Simulation summary

ScInSe3 (Cmc2_1) by r2SCAN+rVV10 => calculated least direct gap 1.59 eV
AgZnGaTe3 (Cm) by HSEsol => calculated least direct gap 0.93 eV, density 5.95 g/cm³, energy above competing phases 17 meV/atom
MgHg2Cd2Te5 (R3m) by hybrid DFT (HSE06) => calculated least direct gap 0.79 eV
In3PTe3 (Pmn2_1) by hybrid DFT (HSE06) => calculated least direct gap 0.58 eV
Ba2Pb3O8 (C2/m) by hybrid DFT (HSE06) => calculated least direct gap 2.70 eV, calculated band gap with spin-orbit coupling 2.47 eV
melilite-type Er2Be2SiO7 by r2SCANh (remark: 4f levels left out) => calculated least direct gap 6.75 eV, calculated band gap with spin-orbit coupling 6.72 eV
Zn2SiSe4 (I-42m) by hybrid DFT (HSE06) => calculated least direct gap 3.32 eV
dimorphite (tetraarsenic trisulfide) by hybrid DFT (HSE06) => calculated least direct gap 2.76 eV
Zn3MnS4 (I-42m) by hybrid DFT (HSE06) => calculated least direct gap 3.28 eV
Sn5S4Cl2 (Pma2) by hybrid DFT (HSE06) => calculated least direct gap 1.32 eV, calculated band gap with spin-orbit coupling 1.30 eV
SrCa3O4 (Pm-3m) by hybrid DFT (HSE06) => calculated least direct gap 5.02 eV, calculated band gap with spin-orbit coupling 4.98 eV
cesium dititanate (C2/m) by hybrid DFT (HSE06) => calculated least direct gap 5.17 eV, calculated band gap with spin-orbit coupling 5.17 eV